DFT results

Compound & Symmetry & Case & Functional & Remark & Result \\
\hline
W$_{4}$NbS$_{10}$ & Cm, No. 8 & - & rVV10 & - & density of states within about 0.4 eV of the Fermi level 0.255 states/eV per atom \\
TiRuNiAl & F-43m & neutral Ni vacancy, 32-atom cell & DFT (PBEsol) & - & density of states within about 0.4 eV of the Fermi level 0.582 states/eV per atom \\
RhTaP & Pnma, No. 62 & - & DFT (PBEsol) & - & density of states within about 0.4 eV of the Fermi level 0.589 states/eV per atom \\
C15 ZrCo2 & Fd-3m & Ta substituting for Zr, 1 in 8 & MS-B86bl & - & density of states within about 0.4 eV of the Fermi level 1.227 states/eV per atom \\
Zr$_{3}$HfN$_{4}$ & P$\bar{6}$m2, No. 187 & Ti on the Hf site, substitution level 1/4 & r²SCAN+SOC & - & density of states within about 0.4 eV of the Fermi level 0.269 states/eV per atom \\
V2Ir3Zn & P4/mmm & - & HSEsol & - & density of states within about 0.4 eV of the Fermi level 0.619 states/eV per atom \\
ScNi2P2 & P-3m1 & neutral Ni vacancy, 30-atom cell & r²SCAN+rVV10 & - & density of states within about 0.4 eV of the Fermi level 0.694 states/eV per atom \\
HgP2 & P-3m1 & - & TASK & - & density of states within about 0.4 eV of the Fermi level 0.005 states/eV per atom \\
Pt2NiAl3 & R3m & neutral Al interstitial, 24-atom cell & HSE06 hybrid DFT & - & density of states within about 0.4 eV of the Fermi level 0.294 states/eV per atom \\
Zr3SeTe5 & P3m1 & - & DFT-LDA & - & density of states within about 0.4 eV of the Fermi level 0.308 states/eV per atom \\
Sn$_{5}$Ge$_{6}$C & Cm, No. 8 & neutral C interstitial, 36 atoms per supercell & r²SCAN+D3(BJ)-ATM & - & density of states within about 0.4 eV of the Fermi level 0.093 states/eV per atom \\
Sn$_{3}$WS$_{5}$Se$_{3}$ & Cm, No. 8 & As on the S site (site 1 of 3), substitution level 1/10 & DFT (PBEsol) & doubtful: the cell isn't fully relaxed & density of states within about 0.4 eV of the Fermi level 0.388 states/eV per atom \\
Ru$_{5}$VSc$_{4}$ & P4/mmm, No. 123 & - & r2SCAN meta-GGA & - & density of states within about 0.4 eV of the Fermi level 0.619 states/eV per atom \\
CrMn2Co & Fm-3m & - & BEEF-vdW & doubtful & density of states within about 0.4 eV of the Fermi level 0.552 states/eV per atom; spin polarisation near the Fermi level 34.52 %; largest spin moment on one atom 2.905 μB \\
AuV$_{4}$C$_{2}$S & P$\bar{6}$m2, No. 187 & Ti on the vanadium site (site 2 of 2), substitution level 1/16 & optPBE-vdW & - & density of states within about 0.4 eV of the Fermi level 0.655 states/eV per atom \\
AlIn$_{3}$AsSb$_{3}$ & P3m1, No. 156 & - & HSE06 hybrid DFT & - & density of states within about 0.4 eV of the Fermi level 0.038 states/eV per atom \\
Zr4Zn3Al & P4/mmm & neutral B interstitial, 32-atom cell & BLYP & - & density of states within about 0.4 eV of the Fermi level 0.684 states/eV per atom \\
Ba3Ta4O12 & Im-3m & Sb substituting for Ta, 1 in 8 & r2SCAN meta-GGA & - & density of states within about 0.4 eV of the Fermi level 0.095 states/eV per atom \\
Sc2CoAs & Amm2 & - & BLYP & - & density of states within about 0.4 eV of the Fermi level 0.729 states/eV per atom \\
Cu$_{4}$Pd$_{8}$La & C2/m, No. 12 & neutral Pd interstitial, 26 atoms per supercell & r²SCAN+SOC & - & density of states within about 0.4 eV of the Fermi level 0.599 states/eV per atom \\
Bi$_{2}$RhCa & P4/nmm, No. 129 & Mg on the Bi site (8-fold site), substitution level 1/16 & r²SCAN+SOC & - & density of states within about 0.4 eV of the Fermi level 0.610 states/eV per atom \\
Ti$_{3}$SiN$_{2}$ & P6$_{3}$/mmc, No. 194 & Al on the Si site, substitution level 1/8 & DFT-LDA & - & density of states within about 0.4 eV of the Fermi level 0.382 states/eV per atom \\
GaZn$_{5}$Mn$_{2}$ & Pbam, No. 55 & In on the Ga site, substitution level 1/4 & HISS & - & density of states within about 0.4 eV of the Fermi level 0.289 states/eV per atom; spin polarisation near the Fermi level -33.78 %; net spin moment of the cell 27.85 μB; largest spin moment on one atom 3.998 μB \\
Nb$_{5}$TaAs$_{2}$P$_{4}$ & Cm, No. 8 & neutral O in an interstitial position, 36 atoms per supercell & v2-sregTM & - & density of states within about 0.4 eV of the Fermi level 0.260 states/eV per atom \\
Zr6PdTe2 & P31m & neutral Zr vacancy (11-fold site), 27-atom cell & r2SCAN meta-GGA & - & density of states within about 0.4 eV of the Fermi level 0.706 states/eV per atom \\
SnNb$_{3}$S$_{6}$ & P6$_{3}$22, No. 182 & - & SG4 & - & density of states within about 0.4 eV of the Fermi level 0.337 states/eV per atom \\
Sr6RhGa2 & P31m & neutral Ga vacancy, 27-atom cell & BEEF-vdW & - & density of states within about 0.4 eV of the Fermi level 0.791 states/eV per atom \\
YOs3B2 & P6/mmm & - & r²SCAN+SOC & - & density of states within about 0.4 eV of the Fermi level 0.562 states/eV per atom \\
ZnAu$_{4}$PdMg$_{2}$ & P4/mmm, No. 123 & - & AM05 & - & density of states within about 0.4 eV of the Fermi level 0.297 states/eV per atom \\
BaSi$_{2}$ & P6/mmm, No. 191 & - & DFT (PBEsol) & - & density of states within about 0.4 eV of the Fermi level 0.526 states/eV per atom \\
Nb2Mo2AlC3 & P63/mmc & W substituting for Mo, 25% W & rSCAN & - & density of states within about 0.4 eV of the Fermi level 0.445 states/eV per atom \\
Cr3Si-type AlNb$_{3}$ & - & - & r2SCAN meta-GGA & - & density of states within about 0.4 eV of the Fermi level 1.190 states/eV per atom \\